r2SCAN run on UAu2In(100) slab (space group No. 225), terminated by half a plane of Au over UIn finished: surface energy = 1.26 J/m²
r2SCAN run on ScTa4C5 (space group R-3m), (10-110) surface, ending in ScTa4C5 over ScTa4C5 finished: surface energy = 1.68 J/m²